DFT results

| Compound | Symmetry | Theory | Remark | Enthalpy of formation [eV atom⁻¹] |
|---|---|---|---|---|
| Y4Zr2As5P | Cm | DFT-PBEsol | - | -1.48 |
| Y4AlGa3O12 | P-1 | SCAN | doubtful: it includes the strain energy of another functional's geometry | -3.23 |